tetragonal O2 Sn1 (space group P4$_2$/mnm), rutile-type, tension parallel to [001] (other stress components fully relaxed); r2SCAN meta-GGA; length of the most stretched Sn–O bond at 0% tensile strain: 2.067 Å; length of the most stretched Sn–O bond at 1% tensile strain: 2.075 Å; length of the most stretched Sn–O bond at 2.5% tensile strain: 2.088 Å; length of the most stretched Sn–O bond at 5% tensile strain: 2.110 Å; length of the most stretched Sn–O bond at 7.5% tensile strain: 2.135 Å; length of the most stretched Sn–O bond at 10% tensile strain: 2.160 Å